First-principles data

Within DFT-PBEsol, Te2V2O9 in Fdd2 is found to have an E_f of -1.78 eV/atom.